First-principles data

r2SCAN+rVV10 predicts that orthorhombic TiBa2S4 (Pnma) has an average vibrational frequency of the barium atoms of 77 1/cm, an average vibrational frequency of the titanium atoms of 305 1/cm and an average vibrational frequency of the sulfur atoms of 205 1/cm.
DFT (r2SCAN) gives orthorhombic PdBa (Cmcm) a λ of 0.09, a proportion of the total e-ph coupling strength λ carried by the three lowest-lying branches of 42 %, a superconducting critical temperature Tc of 0.00 K, an anisotropic superconducting transition temperature of 0.00 K, a phonon-enhanced Sommerfeld coefficient of 0.73 mJ/(K² mol of formula units) and a N(EF) for both spins of 0.14 per eV per atom.
DFT (r2SCAN) gives the Te 3d XPS peak of tetragonal Zr5Te4 (I4/m) (reference: NiTe2, in space group 164) a binding energy relative to the Fermi level of 573.06 eV, a ΔBE of 0.44 eV, an initial-state component of the XPS chemical shift of -0.18 eV and a screening correction to the initial-state core-level shift of 0.62 eV.
DFT (r2SCAN) gives ZnSb2O4 (P42/mbc) (at 300 K) a grain-interior phonon thermal conductivity parallel to a at 100 nm grain size of 1.4 W/m·K, a κL ∥ b (within one 100 nm grain) of 1.4 W/m·K and a c-axis lattice thermal conductivity of a single 100 nm grain of 2.4 W/m·K.
r2SCAN + SOC predicts that hole carriers in orthorhombic La4N2S3 (Pnnm) has a Seebeck coefficient at 300 K and a carrier concentration of 1e+18 cm⁻³ of 575 μV/K, a Seebeck coefficient at 300 K and a carrier concentration of 1e+19 cm⁻³ of 377 μV/K, a Seebeck coefficient at 300 K and a carrier concentration of 1e+20 cm⁻³ of 181 μV/K and a Seebeck coefficient at 300 K and a carrier concentration of 1e+21 cm⁻³ of 40 μV/K.
DFT (r2SCAN) gives cubic GaIn7P8 (F-43m) a powder d_eff of 57.5 pm/V, a d_max for E(2ω) ∥ E(ω) of 78.6 pm/V, an optical refractive index of 3.108 and a Miller δ of 0.089 pm/V.
DFT (r2SCAN) predicts that KNa2GaO3 (Pnma) has a pressure dependence ∂νi/∂P of the highest-frequency vibration of 11.0 cm-1/GPa, a −d ln ω_max/d ln V of 0.92, a smallest Gruneisen parameter of phonon modes at 50 cm-1 and above of -0.2 and a bulk modulus of elasticity of 62 GPa.
r2SCAN+U predicts that mariinskite (Cr2BeO4) has a heat capacity per unit mass at constant volume and 298 K of 0.635 kJ/(kg K).
DFT (r2SCAN) gives orthorhombic SrO2 (Pnma) (remark: has imaginary modes) a frequency of the most unstable phonon mode of -26 1/cm and a maximum phonon wavenumber of 884 1/cm.
r2SCAN+rVV10 gives SnGeSe2 (Pmc21) (at 600 K) a heat-carrier mean free path (median) of 6.5 nm, a median vg (heat carriers) of 1.5 km/s and a median lifetime of heat-carrying phonons of 4.2 ps.
DFT (r2SCAN) gives orthorhombic MgBaF4 (Cmc21) (for T = 300 K) a wavenumber below which modes carry 50% of the heat in a polycrystal with 100 nm grains of 56 1/cm and a wavenumber below which modes carry 90% of the heat in a polycrystal with 100 nm grains of 309 1/cm.
PBEsol + SOC gives hexagonal Sc4C2SbSe (P-6m2) an unscreened plasma energy ħω_pl of 3.2 eV, a root-mean-square Fermi velocity of 0.54 ×10⁶ m/s, an Allen–Dynes logarithmically averaged phonon energy of 9.7 meV, an α²F(ω)/ω-weighted RMS phonon energy of 21 meV, a λ⟨(ħω)²⟩ of 150 meV² and a phonon energy at which the cumulative electron-phonon coupling λ(ω) reaches half its total of 7.3 meV.